{"formula": "Ge3 Sn1", "sg": "C2/m", "xc": "r2SCAN meta-GGA", "remark": "doubtful: it includes the strain energy of another functional's geometry", "E_f [eV atom⁻¹]": 0.08}
{"formula": "As1 F4 H16 P3", "sg": "Cm", "xc": "r²SCAN+D3(BJ)-ATM", "remark": "doubtful: it includes the strain energy of another functional's geometry", "E_f [eV atom⁻¹]": -0.51}
{"formula": "zinc cadmium tin oxide ZnCd2Sn3O6", "sg": "Cm", "xc": "SevenNet-l3i5+D3(BJ) (machine-learned potential)", "E_f [eV atom⁻¹]": -1.18}
{"formula": "niobium zirconium titanium oxide Nb2ZrTiO8", "sg": "I-42m", "xc": "MACE-MPA-0 (machine-learned potential)", "E_f [eV atom⁻¹]": -2.89}
{"formula": "Sb4 Se3 Te3", "sg": "Pm", "case": "2D slab, 1 layer", "xc": "PET-OMat-S+D3(BJ) (machine-learned potential)", "E_f [eV atom⁻¹]": -0.09}
{"formula": "C2 Si1 W1", "sg": "P6_3mc", "xc": "PET-MAD-S 1.6 (machine-learned potential)", "E_f [eV atom⁻¹]": 0.23}
{"formula": "scandium gallium aluminum oxide Sc2GaAlO6", "sg": "Cm", "xc": "MACE-MPA-0 (machine-learned potential)", "E_f [eV atom⁻¹]": -3.05}
{"formula": "La3Pt3In2Ga intermetallic", "sg": "Amm2", "xc": "DFT (PBEsol)", "E_f [eV atom⁻¹]": -0.99}